DFT results

| Compound | System | Method | Remark | Isotropic ¹¹⁵In hyperfine coupling [MHz] | Principal ¹¹⁵In hyperfine value (smallest in size) [MHz] | Principal ¹¹⁵In hyperfine value (middle in size) [MHz] | Principal ¹¹⁵In hyperfine value (largest in size) [MHz] |
|---|---|---|---|---|---|---|---|
| amorphous InGaZnO4 | In atom (neighbours O at 2.12, 2.13, 2.13, 2.16, 2.28 and 2.35 Å; nearest metal Zn at 2.95 Å; 5.66 Å from the defect) at an O vacancy holding one H (charge 0; as H on metal; the missing O was bonded to 1 Ga and 2 Zn; nearest metals Ga at 1.7 Å, Zn at 2.1 Å, In at 2.6 Å, Zn at 3.0 Å and Zn at 3.4 Å) | HSE06 on r2SCAN geometries | not checked against measurements; a learned potential made the glass; this method's Ga and In couplings were 30 to 70% too small in two measured radicals; the isotropic part lacks core polarization; this form is never the stable one in HSE06 | 55.1 | 54.0 | 54.7 | 56.6 |